Q: What does dielectric-dependent PBE0 give for a-Ti0.7Ta0.3O1.56N0.39 on top of GaN (remark: a learned potential made the glass)?
A: The calculated dielectric film band gap (E_g) is 3.763 eV.

Task: estimate the r²SCAN+rVV10 result for KCuO2(010) [Cmcm] with a PdGe(111) [Pnma] overlayer (remark: this method failed a lab check: work of separation).
Answer: ideal work of separation (W_sep) 0.54 J m⁻²

Q: What does r²SCAN with HSE06 band edges give for the NiSi2/Ga2AsSb(110) interface (remark: this method failed a lab check: a barrier's change between two contacts on one III–V crystal; this method failed a lab check: a barrier's change between two nitrides or other such compounds on Si or Ge)?
A: The Schottky barrier Φ_n is 0.08 eV and the Schottky barrier Φ_p is 0.34 eV.

Q: What does r²SCAN+rVV10 give for a MgSiAs2(001) [I-42d]/CdSnP2(100) [I-42d] heterostructure (remark: not checked against measurements)?
A: The valence band offset (MgSiAs2 relative to CdSnP2) is 0.01 eV and the conduction band offset (MgSiAs2 relative to CdSnP2) is 0.62 eV.

Task: estimate the r²SCAN result for a crystalline Ta3ScN4 gate on a-Al2O3, interfacial oxygen 7 nm⁻² (remark: a learned potential made the glass; this method failed its lab check).
Answer: effective gate work function φ_m,eff 5.324 eV

Q: What does r²SCAN+rVV10 give for P63/m Ti3Se4(10-10) on P-4m2 Ga2AsP(100) [zincblende (110)] (remark: this method failed a lab check: work of separation)?
A: The ideal work of separation (W_sep) is 1.12 J m⁻².

Q: What does r²SCAN give for the Cr3Si/BeTe(001) interface?
A: The γ_int is 2.49 J m⁻².

Q: What does r²SCAN+rVV10 with HSE06 band edges give for Pnma LaYO3(001) on I-42d CuAlSe2(101)?
A: The valence band offset (LaYO3 relative to CuAlSe2) is -2.01 eV and the conduction band offset (LaYO3 relative to CuAlSe2) is 2.04 eV.

Q: What does r²SCAN with HSE06 band edges give for VH2 on GaN(0001) (remark: this method failed its lab check)?
A: The Schottky barrier Φ_n is 0.48 eV and the Schottky barrier Φ_p is 2.68 eV.

Task: estimate the r²SCAN+rVV10 result for MgGeO3(110) [C2/c] with an In2Ge2O7(010) [C2/m] overlayer.
Answer: ideal work of separation (W_sep) 1.15 J m⁻², closest atomic contact across the interface 2.03 Å and interface dipole Δ 0.40 eV

Task: estimate the r²SCAN+rVV10 result for K2HgO2(001) [I4/mmm] with a ZrRu(110) [Pm-3m] overlayer (remark: this method failed a lab check: work of separation).
Answer: ideal work of separation (W_sep) 1.63 J m⁻²

Task: estimate the r²SCAN+rVV10 with HSE06 band edges result for a CdTe(111)B [F-43m]/MoS2(0001) [P63/mmc] heterostructure.
Answer: valence band offset (CdTe relative to MoS2) 0.63 eV and conduction band offset (CdTe relative to MoS2) 0.48 eV